Calculated properties

When Ta₂NiP (P2₁/m, monoclinic) is calculated with r2SCAN meta-GGA, the plasma frequency ωp is 3.63 eV, the rms Fermi velocity ⟨v_F²⟩^(1/2) is 4.09 ×10⁵ m/s, the product of electrical resistivity ρ and carrier mean free path λ is 15.9 ×10⁻¹⁶ Ω m², the smallest principal plasma frequency is 2.91 eV, the ħω_p (max) is 4.25 eV and the ρ0λ along the best axis is 11.5 ×10⁻¹⁶ Ω m². When Y₄AuC₂S (P6̄m2, hexagonal) is calculated with r2SCAN meta-GGA, the plasma frequency ωp is 2.18 eV, the rms Fermi velocity ⟨v_F²⟩^(1/2) is 3.14 ×10⁵ m/s, the product of electrical resistivity ρ and carrier mean free path λ is 33.8 ×10⁻¹⁶ Ω m², the smallest principal plasma frequency is 1.26 eV, the ħω_p (max) is 2.52 eV and the ρ0λ along the best axis is 25.8 ×10⁻¹⁶ Ω m². We ran r2SCAN meta-GGA on HfTa₆Sn₆ (P6/mmm, hexagonal) and found that its plasma frequency ωp is 2.83 eV, its rms Fermi velocity ⟨v_F²⟩^(1/2) is 3.91 ×10⁵ m/s, its product of electrical resistivity ρ and carrier mean free path λ is 26.5 ×10⁻¹⁶ Ω m², its smallest principal plasma frequency is 2.45 eV, its ħω_p (max) is 3.00 eV and its ρ0λ along the best axis is 23.9 ×10⁻¹⁶ Ω m². When ScNiP₂ (P4/nmm, tetragonal) is calculated with r2SCAN meta-GGA, the plasma frequency ωp is 3.30 eV, the rms Fermi velocity ⟨v_F²⟩^(1/2) is 3.30 ×10⁵ m/s, the product of electrical resistivity ρ and carrier mean free path λ is 17.3 ×10⁻¹⁶ Ω m², the smallest principal plasma frequency is 2.08 eV, the ħω_p (max) is 3.77 eV and the ρ0λ along the best axis is 13.1 ×10⁻¹⁶ Ω m². When Mg4In7Ga (P-1) is calculated with r2SCAN meta-GGA, the plasma frequency ωp is 6.76 eV, the rms Fermi velocity ⟨v_F²⟩^(1/2) is 10.3 ×10⁵ m/s, the product of electrical resistivity ρ and carrier mean free path λ is 11.7 ×10⁻¹⁶ Ω m², the smallest principal plasma frequency is 6.50 eV, the ħω_p (max) is 6.91 eV and the ρ0λ along the best axis is 11.0 ×10⁻¹⁶ Ω m². We ran r2SCAN meta-GGA on Sc3Ni2CuAl3 (P-62m) and found that its plasma frequency ωp is 4.17 eV, its rms Fermi velocity ⟨v_F²⟩^(1/2) is 4.33 ×10⁵ m/s, its product of electrical resistivity ρ and carrier mean free path λ is 13.6 ×10⁻¹⁶ Ω m², its smallest principal plasma frequency is 3.21 eV, its ħω_p (max) is 5.61 eV and its ρ0λ along the best axis is 8.44 ×10⁻¹⁶ Ω m². When Ni₃ZnSi₂ (P6/mmm, hexagonal) is calculated with r2SCAN meta-GGA, the plasma frequency ωp is 5.26 eV, the rms Fermi velocity ⟨v_F²⟩^(1/2) is 5.23 ×10⁵ m/s, the product of electrical resistivity ρ and carrier mean free path λ is 11.3 ×10⁻¹⁶ Ω m², the smallest principal plasma frequency is 3.19 eV, the ħω_p (max) is 7.92 eV and the ρ0λ along the best axis is 5.93 ×10⁻¹⁶ Ω m². We ran r2SCAN meta-GGA on Sr2Pd3InGe4 (P-4m2) and found that its plasma frequency ωp is 4.76 eV, its rms Fermi velocity ⟨v_F²⟩^(1/2) is 6.61 ×10⁵ m/s, its product of electrical resistivity ρ and carrier mean free path λ is 14.8 ×10⁻¹⁶ Ω m², its smallest principal plasma frequency is 3.54 eV, its ħω_p (max) is 5.27 eV and its ρ0λ along the best axis is 12.3 ×10⁻¹⁶ Ω m².